DFT results

| crystal | symmetry | theory | result |
|---|---|---|---|
| LaBi2Te4I | P3m1, #156 | HSE06 with spin-orbit coupling | difference between the minimum direct gap and the fundamental gap (HSE06+SOC) 0.03 eV; valley splitting at the valence band maximum (HSE06) 0.000 meV |
| TlBi(CO3)2 | P2_1, #4 | HSE06 with spin-orbit coupling | difference between the minimum direct gap and the fundamental gap (HSE06+SOC) 0.06 eV |
| LiCa5BiS2F10 | I4mm | HSE06 with spin-orbit coupling | difference between the minimum direct gap and the fundamental gap (HSE06+SOC) 0.00 eV |
| (NH4)2PbBiTe2F3 | R3m, #160 | HSE06 with spin-orbit coupling | difference between the minimum direct gap and the fundamental gap (HSE06+SOC) 0.09 eV; valley splitting at the valence band maximum (HSE06) 0.000 meV; Rashba character of the spin texture around the conduction band minimum in HSE06 100 % |
| YBiZrO4Cl2 | I4mm, #107 | HSE06 with spin-orbit coupling | difference between the minimum direct gap and the fundamental gap (HSE06+SOC) 0.60 eV; valley splitting at the valence band maximum (HSE06) 0.000 meV; Rashba character of the spin texture around the conduction band minimum in HSE06 100 % |
| BiAuS2 | P3m1 | HSE06 with spin-orbit coupling | difference between the minimum direct gap and the fundamental gap (HSE06+SOC) 0.28 eV; valley splitting at the valence band maximum (HSE06) 196 meV; Rashba character of the spin texture around the conduction band minimum in HSE06 100 % |
| PbBiAuS3 | R3m, #160 | HSE06 with spin-orbit coupling | difference between the minimum direct gap and the fundamental gap (HSE06+SOC) 0.77 eV; valley splitting at the valence band maximum (HSE06) 78 meV; Rashba character of the spin texture around the conduction band minimum in HSE06 100 % |
| Bi5Sb3C6H12Te10Cl4 | P1, #1 | HSE06 with spin-orbit coupling | difference between the minimum direct gap and the fundamental gap (HSE06+SOC) 0.01 eV |
| cinnabar-type mercuric oxide | - | HSE06 with spin-orbit coupling | difference between the minimum direct gap and the fundamental gap (HSE06+SOC) 0.23 eV; valley splitting at the valence band maximum (HSE06) 64 meV; Rashba character of the spin texture around the conduction band minimum in HSE06 0.00 % |
| SnC2NH8I3 | Pm, #6 | HSE06 with spin-orbit coupling | difference between the minimum direct gap and the fundamental gap (HSE06+SOC) 0.00 eV |
| Ge2AsTe2 | R3m, #160 | HSE06 with spin-orbit coupling | difference between the minimum direct gap and the fundamental gap (HSE06+SOC) 0.09 eV |